DFT results

Q: What does DD-PBE0 + transition-state theory with r2SCAN prefactors give for the molecular H₂ interstitial defect in amorphous GaZnO (Ga/Zn = 1/2) (averaged over sites bordering voids) (remark: a learned potential made the glass; not checked against measurements)?
A: The log10(Γ/s⁻¹) for H₂ site-to-site hopping via the lowest barrier, q = 0, T = 100 °C is 0.2, the log10(Γ/s⁻¹) for H₂ site-to-site hopping via the lowest barrier, q = 0, T = 250 °C is 3.6 and the log10(Γ/s⁻¹) for H₂ site-to-site hopping via the lowest barrier, q = 0, T = 400 °C is 5.5.

Task: estimate the RPBE on r2SCAN geometries result for the point defect Snᵢ in Ti₂N (#136) (remark: not checked against measurements).
Answer: heat of solution of Sn from bulk tin 6.12 eV

Task: estimate the RPBE on rescaled rev-vdW-DF2 geometries result for one Pt-for-Si substitution 2.7 Å deep in IrSi(011) with Si termination (cell edges b₀ < a₀ < c₀) (remark: the same calculation in rev-vdW-DF2 missed its lab check on pure metals; reference state: a whole plane shifted sideways, so it may depend on the slab's size).
Answer: E_seg (vs. equivalent site 4.5 Å deep, negative when this site is preferred) 0.14 eV

Q: What does r2SCAN+rVV10 give for the reaction [C2H3O2]* + Ru(EtCp)(dmpd) → dmpd* + [C2H3O2]Ru(EtCp)* (Ru(EtCp)(dmpd) = (2,4-dimethylpentadienyl)(ethylcyclopentadienyl)ruthenium) at a full inhibitor layer of acetic acid (bound by AcOH → C2H3O2* + ½ H2; 7.6 per nm²) on clean (0001) facet of Ru (slab cell with a surface area of 1.57 nm²) (remark: not checked against measurements; a surface atom is drawn up, over an unknown barrier; from a constrained structure, not a true saddle)?
A: The apparent activation energy relative to the separated reactants is 7.93 eV and the ETS − EIS, with the adsorbed state as initial state (IS) is 8.45 eV.

Task: estimate the LAK on r2SCAN geometries result for an O atom (bonded to 4 In; 3.21 Å from the defect) at interstitial H (charge +1; as a hydroxyl; nearest metals In at 2.6 Å, In at 2.6 Å, In at 2.7 Å, In at 3.2 Å and In at 3.5 Å) in amorphous In-Ga-Zn oxide (In:Ga:Zn = 4:1:1) (remark: such values missed their lab check; a learned potential made the glass; the structure isn't a minimum in HSE06).
Answer: ¹⁷O quadrupolar coupling constant C_Q -1.67 MHz

Q: What does r2SCAN on r2SCAN+rVV10 geometries give for reacted SiCl4 (split into Cl3Si (on Ti) and Cl (on Ti)) on TiN(100) (clean surface) (θ = 0.86 nm⁻²) (remark: other products may be lower)?
A: The surface work function in the presence of the adsorbate is 4.42 eV.

Q: What does RPBE + a wind-force scattering model give for the hop of a host Al atom into an adjacent Al vacancy in Al₄Ca (#139) (2.55 Å hop from the Al 4e site to a symmetry-equivalent site, Δr = (0, 0, 0.23) in fractional coordinates) (remark: the same calculation in r2SCAN missed its lab check; the scattering model may not suit this case)?
A: The wind effective valence times resistivity, K, with the current parallel to the atomic jump (negative sign for a wind force along the electron flow) is -212 μΩ·cm.

Task: estimate the B2GP-PLYP-D3(BJ)//ωB97X-D3(BJ) result for the gas-phase dissociative ionization e⁻ + LaCl2(SMe) → LaCl2 + SMe⁺ + 2 e⁻ (remark: not checked against measurements).
Answer: thermochemical threshold at 0 K 12.85 eV

Task: estimate the r2SCAN on r2SCAN+rVV10 geometries result for a C atom (in a molecule with no bond to the surface; bonded to 3 H and C; one of 4 alike) of intact adsorbed SiH2(NEt2)2 on amorphous SiO₂ with a surface Si-CH₃ density of 4.1 nm⁻² (θ = 0.69 nm⁻²) (remark: one small patch, and a learned potential made the glass).
Answer: C Bader charge (ground state) 0.12 e, C Bader charge (core-hole state, incl. hole charge) -1.07 e, increase in the adsorbate's Bader electron population with the core hole (an overestimate of the charge transfer) 0.05 and peak-to-peak variation of the initial-state carbon 1s shift among like atoms 0.34 eV

Q: What does hybrid DFT (HSE06) give for vanadium on W's site beside C on S's site in free-standing monolayer 2H-WS2 (remark: a hybrid suits the metal reservoir poorly; a lower bound, as the guest's own compounds aren't counted; not checked against measurements)?
A: The formation energy when neutral (W-rich, with V from bcc V and C from graphite) is 2.35 eV and the formation energy when neutral (S-rich, with V from bcc V and C from graphite) is 0.98 eV.

Q: What does r2SCAN with HSE06 band edges give for the point defect Ge_Ga in cubic GaP (using elemental reference phases for the atomic chemical potentials) (remark: not checked against measurements)?
A: The formation energy for EF in the middle of the band gap is 1.34 eV and the favored charge state for the Fermi level at the gap center is 1 e.

Task: estimate the PBEsol ΔSCF on r2SCAN+rVV10 geometries result for a C atom (bonded to 3 C, and to Mo of the surface) of intact adsorbed benzaldehyde on uncovered (110) face of molybdenum (θ = 0.89 nm⁻²) (remark: not checked against measurements).
Answer: core-level C 1s binding-energy shift (relative to C bonded to 3 C in gaseous benzaldehyde, after adding the adsorbate-free surface's work function) -1.46 eV

Q: What does HSE06 on r2SCAN geometries give for the metal with the most spin at an O vacancy (charge +1) in amorphous In-Ga-Zn oxide (In:Ga:Zn = 3:1:1) (remark: not checked against measurements; a learned potential made the glass; this method's Ga and In couplings were 30 to 70% too small in two measured radicals; the isotropic part lacks core polarization; such forms are almost never the stable ones; some sites may ionize in a larger cell; some sites aren't minima in HSE06)?
A: The isotropic ¹¹⁵In hyperfine coupling (mean over 16 sites where that is In) is 2635 MHz, the A_iso(¹¹⁵In) (min. of 16 sites where that metal is In) is 1261 MHz, the highest ¹¹⁵In Fermi contact hyperfine coupling over 16 sites where the metal in question is In is 6645 MHz, the scatter (1σ) of the isotropic ¹¹⁵In hyperfine coupling (over 16 sites where that is In) is 1357 MHz, the isotropic ¹¹⁵In hyperfine coupling (mean over the 12 sites where it's bonded to 4 O) is 2565 MHz and the isotropic ¹¹⁵In hyperfine coupling (mean over the 3 sites where it's bonded to 5 O) is 1578 MHz.

Task: estimate the optB88-vdW//rev-vdW-DF2 result for decomposition of adsorbed CCHCHCHC to adsorbed CHCHCHC and adsorbed atomic carbon on Al/Sc-terminated Al₃Sc(111) (remark: the same calculation in rev-vdW-DF2 missed its lab check).
Answer: activation barrier relative to the adsorbed reactant 1.25 eV

Task: estimate the DFT (r2SCAN) result for an In atom (bonded to 5 O at 2.06 to 2.21 Å) in amorphous indium-gallium oxide (3:1 In:Ga) (defect-free quenched configuration #1) (remark: such values missed their lab check, which had only other elements; a learned potential made the glass).
Answer: ¹¹⁵In C_Q -224 MHz and electric-field-gradient (EFG) asymmetry η 0.89

Task: estimate the DFT (r2SCAN) result for F interstitial in an amorphous Ga-Zn mixed oxide (Ga:Zn = 2:1 by moles of metal) (charge -1, as a fluoride ion, with F bonded to Zn at 2.04 Å, Zn at 2.09 Å, Zn at 2.27 Å, Zn at 2.39 Å) (remark: a learned potential made the glass).
Answer: highest harmonic LVM wavenumber of the defect in a rigid host 369 cm^-1 and Bader charge on that F atom -0.81 e

Q: What does transition-state theory on r2SCAN+rVV10 give for the reaction O-H* + MoOF4 → O-MoOF3* + HF on Cu2O(100) with 5.6 bridging OH per nm² (a model of copper's native oxide) (1.43 nm² cell, gas at 10 Pa) (remark: this method missed its lab check on sticking probabilities; a lower path may exist; an electron probably moves on adsorption)?
A: The Arrhenius activation energy of the surface reaction starting from the adsorbed state at 250 °C is 0.60 eV, the log10(ν / s⁻¹) of the reaction out of the adsorbed state at 250 °C is 13.0 and the base-10 logarithm of the unimolecular rate constant from the adsorbed state in s⁻¹ at 250 °C is 7.2.

Q: What does DFT (r2SCAN) give for titanium-doped ZrO₂ in the polar Pca2_1 phase, Ti on 6.25% of cation sites (Zr₃₀Ti₂O₆₄ SQS (one configuration), (001) film strained biaxially by 0%, collective polarization reversal, anions crossing the cation planes, Pbcm-mediated) (remark: the same calculation in r2SCAN+rVV10 missed its lab check; real films switch at far lower fields)?
A: The forward intrinsic coercive field (maximum-slope estimate from the switching path) is 13.7 MV/cm and the backward intrinsic coercive field (maximum-slope estimate from the switching path) is 13.7 MV/cm.

Task: estimate the ωB97M-V/C-PCM//B3LYP-D4 with no outer waters result for the substitution step from [Si(OH)₄] + C₉H₇NO to [Si(C₉H₆NO)(OH)₃] + H₂O in water (ligand, in any protonation state: 8-hydroxyquinolinate) (remark: not checked against measurements, and ωB97M-V/SMD's mean absolute error on binding constants is 8.1 log units).
Answer: common logarithm of the reaction equilibrium constant at 25 °C -3.6

Q: What does DFT (r2SCAN) give for polar orthorhombic (Pca21) ZrO2 with Al on 6.25% of the cation sites and W on 3.12% of the cation sites (stress-free, one quasi-random Zr29Al2WO64 cell) (remark: not checked against measurements)?
A: The a-axis lattice constant is 5.320 Å, the lattice constant b is 5.041 Å and the unit-cell parameter c is 5.081 Å.

Task: estimate the DFT (PBEsol) result for Sc-substituted wurtzite GaN (16.7% cation-site substitution) ((0001) layer biaxially strained by -1%, one Ga₄₀Sc₈N₄₈ quasirandom cell, no configurational averaging) (remark: not checked against measurements).
Answer: open-circuit LA velocity along c, vL^D 7.57 km s⁻¹

Task: estimate the ωB97M-V//r2SCAN+rVV10 result for the reaction O-H* + SiH4 → O-SiH3* + H2 (first ligand exchange) on hydroxylated α-Al2O3(0001), with 15.3 bridging OH per nm² (1.37 nm² cell) (remark: r2SCAN+rVV10 missed its lab check on barriers).
Answer: surface reaction barrier from the adsorbed reactant, E_act 1.76 eV, TS energy vs. separated reactants 1.45 eV, barrier for the back reaction of the adsorbed products 0.79 eV and overall activation energy, largest rise from any state to a later one, with desorption included 1.76 eV

Q: What does PBEsol on r2SCAN geometries give for the point defect Pd_Al in RuAl (#221) (remark: not checked against measurements)?
A: The E_sol(Pd), μ_Pd = E_bulk(Pd), μ_Al = E_bulk(Al) is 2.16 eV.

Task: estimate the DFT (r2SCAN) result for orthorhombic (oIII, Pca2_1) ZrO₂ with 1.56% of its oxygen sites left vacant without charge compensation ((111) film, ε_biaxial = -2%, Zr₃₂O₆₃ per cell, monodomain, long axis ∥ x_1, P (vs. fluorite) along +x_3) (remark: not checked against measurements).
Answer: elastic modulus C44 89 GPa, elastic modulus C55 94 GPa and elastic modulus C66 132 GPa